{"formula": "orthorhombic GeOsS", "sg": "Pmn21, orthorhombic", "xc": "r²SCAN+rVV10", "magnetization M [μB per atom]": 0.00}
{"formula": "RuTa3Se8", "sg": "Imm2", "xc": "vdW-DF3-opt2", "magnetization M [μB per atom]": 0.00}